First-principles data

rhombohedral Co$_{3}$RhTe$_{4}$Br$_{4}$ in R3m
functional: HLE17
calculated band gap: 0.96 eV

tetragonal Y$_{5}$Pd$_{4}$In in P4/mmm, point defect Ca$_\text{Y}$ (14-fold site), 1-in-20 replacement
functional: r²SCAN
lattice constant a: 3.516 Å
lattice constant c: 18.18 Å
mean distance from the doped site to its 14 nearest neighbours: 3.297 Å
change in volume per atom: 0.043 %

stannite-type Cu$_{2}$CdGeTe$_{4}$, point defect Bi$_\text{Te}$, 1-in-16 replacement
functional: PBEsol
substitution energy: 0.98 eV

monoclinic Ti$_{5}$Nb$_{5}$Mo$_{2}$ in C2/m, point defect Ti$_\text{Nb}^{×}$ (next to 4 Nb and 10 Ti), 36-atom host supercell, chemical potentials taken from the elemental phases
functional: OFR2
remark: doubtful: it includes the strain energy of another functional's geometry
defect formation energy: 0.12 eV

monoclinic Cu$_{4}$Al$_{2}$InBS$_{8}$ in C2
functional: PET-OMAD-S (machine-learned potential)
shear modulus (Hill average): 34.04 GPa
Young's modulus (Hill average): 90.28 GPa
highest zone-centre vibration of the computed cell: 563.0 cm⁻¹
energy of mixing from Cu2AlBS4 and Cu2AlInS4 in the I-4 structure: 36.56 meV/atom
Poisson's ratio (Hill average): 0.326
longitudinal speed of sound in a polycrystal: 5.677 km/s

Ti$_{3}$Ir$_{2}$Pt, (101) film, t$_{film}$ ≈ 11 Å, surface ∥ parent {301}_tet
functional: PBEsol
density of states within about 0.2 eV of the Fermi level: 0.979 states/eV per atom

tetragonal AgAl$_{5}$ in P4/mmm, point defect H$_\text{i}^{×}$, Al-rich environment, 24 atoms per supercell
functional: r²SCAN
defect formation energy: 0.73 eV

hexagonal Sc$_{3}$RhGa$_{3}$Si$_{2}$ in P$\bar{6}$2m, (10$\bar{1}$0)-oriented surface, d$_{slab}$ = 11.3 Å
functional: HSE12
calculated band gap: 0.00 eV

triclinic Ti$_{3}$Au$_{3}$Zn$_{3}$Al$_{2}$Ga in P$\bar{1}$
functional: PET-OMAD-S (machine-learned potential)
transverse speed of sound in a polycrystal: 2.308 km/s
elastic Debye temperature: 309.7 K

fluorite-type CoSi$_{2}$, point defect Ni$_\text{Si}$, 1-in-32 replacement
functional: r²SCAN
substitution energy: 1.33 eV

Pd2In3 in P-3m1, Sn substituting for Pd, 25% Sn
functional: HSE06
density of states within about 0.4 eV of the Fermi level: 0.377 states/eV per atom

monoclinic CdHg$_{2}$Te$_{3}$ in Cc, (010)-oriented surface, d$_{slab}$ = 13.8 Å
functional: HSE06
ionization energy: 5.37 eV

tetragonal Rb$_{2}$AsOF$_{5}$ in I4mm
functional: SevenNet-0 (machine-learned potential)
remark: without LO-TO splitting
top optical phonon: 836 cm-1

monoclinic Y$_{4}$SiPTeSe in P2/m
functional: HSE06
transverse speed of sound in a polycrystal: 3.106 km/s
elastic Debye temperature: 349.2 K

tetragonal Sr$_{2}$Pd$_{4}$SnGe$_{3}$ in P$\bar{4}$m2
functional: r²SCAN
volume: 20.6 Å³/atom

NaLi2LaP2 in P-3m1, (10-10) surface, 11.1 Å film
functional: r2SCAN+SOC
surface energy: 1.24 J/m2

tetragonal Y$_{2}$CuNi$_{3}$Ge$_{4}$ in P$\bar{4}$m2
functional: TASK
density of states within about 0.4 eV of the Fermi level: 0.388 states/eV per atom

PdSeO3 in C2/m, sheet, 2 layers
functional: optB88-vdW
ionization energy: 5.01 eV

AgSn2 in I4/mmm, neutral C interstitial, 27-atom cell
functional: LDA
density of states within about 0.4 eV of the Fermi level: 0.393 states/eV per atom

hexagonal LiSrP in P$\bar{6}$m2, (11$\bar{2}$0)-oriented surface, d$_{slab}$ = 8.5 Å
functional: PBEsol
electron affinity: 2.47 eV

tetragonal Sr$_{2}$Sc$_{2}$Bi$_{2}$S in I4/mmm, point defect V$_\text{Sc}^{×}$, 35-atom host supercell
functional: r2SCAN+SOC
density of states within about 0.4 eV of the Fermi level: 0.774 states/eV per atom

hexagonal MoZn$_{3}$ in P6$_{3}$/mmc, (0001)-oriented surface, d$_{slab}$ = 4.4 Å
functional: PBEsol
work function: 4.48 eV

cubic NbRhCu$_{4}$ in F$\bar{4}$3m
functional: r²SCAN
lattice constant a: 6.727 Å

chalcopyrite CdSnAs$_{2}$, point defect Li$_\text{Cd}$, 1-in-8 replacement
functional: r²SCAN
remark: doubtful
substitution energy: -0.09 eV